Simulation summary

According to DD-PBE0 on HSE06 geometries, B on Al's site next to Y on Al's site in wurtzite AlN (P63mc) (charge -1, spin 1/2, about Cs symmetry, nucleus: Al with 4 N at 1.85 to 1.90 Å, 4.6 Å from the atom with the most spin) has a ²⁷Al quadrupolar coupling constant of 2.45 MHz and a Voronoi spin population of the atom of 0.007 electrons.
According to HSE06, a Ni interstitial (Ni(i)) in alpha-Al2O3 (R-3c) (charge +2, spin 1, about S6 symmetry, nucleus: Al with 6 O at 1.81 to 2.08 Å, 2.83 Å from the atom with the most spin, mean of 6 alike) (remark: the sign means little, as η is near 1) has a ²⁷Al quadrupolar coupling constant of -2.51 MHz and a quadrupolar asymmetry parameter ηQ of 0.90.